Simulation summary

According to HSE, LiLaGe2 (space group Pnma) (r2SCAN structure, axes b < a < c) has a ballistic conductance per area (across the (001) plane) of 0.118 ×10¹⁵ S/m², a ballistic conductance per area (across the (100) plane) of 0.140 ×10¹⁵ S/m², a ballistic conductance per area (across the (010) plane) of 0.199 ×10¹⁵ S/m², a ballistic conductance per area (across the (110) plane) of 0.192 ×10¹⁵ S/m², a ballistic conductance per area (across the (101) plane) of 0.131 ×10¹⁵ S/m² and a ballistic conductance per area (across the (011) plane) of 0.192 ×10¹⁵ S/m².